With r2SCAN, we obtain for low-barium disilicate a formation energy of -3.2 eV/atom. In the lab, it shows a formation enthalpy of -609 kcal/mol (298 K).

With r2SCAN, we obtain for Nb4Mo2ZnSn (Pmmm) a formation energy of -0.1 eV/atom.

Calculations on CeNF (F-43m) with r2SCAN yield a formation energy of -2.7 eV/atom.

Calculations on SCl4 (sulfur tetrachloride) (P-1) with r2SCAN+rVV10 yield a formation energy of -0.3 eV/atom.

Calculations on Rb2TiO3 (I4mm) with r2SCAN yield a formation energy of -2.4 eV/atom.

With r2SCAN+rVV10, we obtain for Zr2SiPS2 (P-4m2) a formation energy of -1.4 eV/atom.

Calculations on Cu3NbO4 (Cmmm) with r2SCAN+rVV10 yield a formation energy of -1.4 eV/atom.

Calculations on Li3As (P63/mmc) with HSE06 yield a formation energy of -0.8 eV/atom. As measured, it has a formation enthalpy of -340 kJ/mol, or -0.881 eV/atom.

Calculations on Hf2NbSb (I-4) with r2SCAN yield a formation energy of -0.3 eV/atom.

Calculations on tellurite (tellurium dioxide) with r2SCAN+D4 yield a formation energy of -1.1 eV/atom. When it is measured, the formation enthalpy is -323 kJ/mol (orthorhombic).

With LDA, we obtain for 1T-PdSe2 (P-3m1) a formation energy of -0.4 eV/atom.

Calculations on Pt3Sb2 (Ibam) with r2SCAN yield a formation energy of -0.4 eV/atom.

With r2SCAN+rVV10, we obtain for BaTc2As2 (Amm2) a formation energy of -0.7 eV/atom.

With r2SCAN, we obtain for ZrTiInN (P-3m1) a formation energy of -1.2 eV/atom.

Calculations on PtAlGe (F-43m) with r2SCAN yield a formation energy of -0.7 eV/atom.

With r2SCAN+rVV10, we obtain for K2GeBr6 (I4/m) a formation energy of -1.2 eV/atom.